At the r2SCAN level, BaSrTi2O6 (BST50) (space group R3m) shows a calculated widest gap in the density of states around EF of 2.612 eV and a calculated energy gap between occupied and unoccupied states of 2.612 eV. Experimentally, Ba0.5Sr0.5TiO3 (alloy, Pm-3m) has an optical gap of 3.96 eV (film). At the PBE level, Al4P2S3 (space group P-6m2) shows a shear modulus (VRH average) of 21.34 GPa, a modulus of elasticity (Hill average) of 58.77 GPa, a stiffness matrix element C11 of 153.7 GPa, a stiffness matrix element C12 of 79.52 GPa, a stiffness matrix element C13 of 38.76 GPa and a stiffness matrix element C33 of 115.5 GPa. At the PBEsol level, Li4SiO4 (tetralithium orthosilicate) (space group Cmcm) shows a mass per unit volume of 2.464 g cm⁻³, a ⟨dNN⟩ of 1.775 Å, an a of 7.550 Å, a cell length b of 7.284 Å, a lattice constant c of 5.873 Å and an average distance from Si to its 4 nearest neighbors of 1.653 Å. As measured, Li4SiO4 (P21/m) has a density of 2.39 g/cm³ (theoretical density). According to PBEsol, Al substituting for Ge in Ge2SiN4 (space group I-42d) (1 in 8) has a net spin magnetization integrated over the cell of 0.999 μB and a largest atomic spin magnetic moment of 0.065 μB. At the PBEsol level, the neutral O_i defect in NiCr2O4 (nickel chromite) (space group Fd-3m) (28-atom cell, from the pure elements) shows a defect formation energy of 0.48 eV. According to r2SCAN, the (100) facet of SrCu2Sb2 (space group P4/nmm) (9.0 Å film) has a surface energy σ of 0.66 J m-2. According to SevenNet-0 (machine-learned potential), SiGeO4 (space group F-43m) has a formation energy referenced to the Fd-3m phases of SiO2 and GeO2 of 2.058 meV/atom. According to PBE, the (11-20) facet of LiNbO2 (lithium niobite) (space group P6_3/mmc) (7.2 Å film) has a calculated band-gap energy of 0.35 eV. At the PBEsol level, the (11-20) facet of Hf4Al2CN (space group P-3m1) (8.0 Å film) shows a ⟨dNN⟩ of 2.306 Å, a geometric slab thickness excluding atomic radii of 6.388 Å and a shortest interatomic distance d_min of 2.076 Å. According to r2SCAN, the N_H defect in V2H (divanadium hydride) (space group I4_1/amd) (25% N) has a density of states N(E) averaged over approximately EF ± 0.4 eV of 0.499 states/eV per atom. According to PBE, TaNbP2 (space group Imm2) (under -2% of biaxial strain in the (001) plane ({001} on the underlying tetragonal axes)) has an a of 3.265 Å, a cell length b of 3.280 Å and a lattice constant c of 11.67 Å. According to PBE, the neutral Va_O defect (next to 3 V) in Al3V3C4O4 (space group Pm) (28-atom cell, from the pure elements) has a defect formation energy of 4.58 eV.